DFT results

With DFT-r2SCAN, we obtain for the Zr(Y) defect (next to 1 Sn, 6 Y and 7 Zn) in Y4Zn3Sn (R-3m, no. 166) (1 out of 16) an energy of substitution of 0.56 eV.
With DFT (LDA), we obtain for the Pb(In) defect (next to 3 As and 1 Sb) in ordered In0.75Ga0.25As0.25Sb0.75 (R3m, no. 160) (1 out of 12) (remark: doubtful: it includes the strain energy of another functional's geometry) an energy of substitution of 0.82 eV.